Simulation summary

With PET-OMat-S (machine-learned potential), we obtain for Mn6Fe4CoGe (Amm2) an E_f of 0.00 eV atom⁻¹.
Calculations on silver incorporated on the rhodium sublattice (5-fold site) in La₂MnRh₃Sb₄ (C222, #21) (site fraction 1/9) with SevenNet-l3i5 (machine-learned potential) yield an energy of substitution of 1.11 eV.
With HSE06+D3(BJ), we obtain for Ti2Cl3Br3 (P-62m) a calculated HOMO-LUMO gap of 1.636 eV.
Calculations on lead incorporated on the germanium sublattice (next to 6 Fe and 3 Mn) in MnFeGe (P31m, #157) (site fraction 1/9) with r²SCAN (remark: doubtful) yield a net spin magnetic moment per cell of 48.21 μB.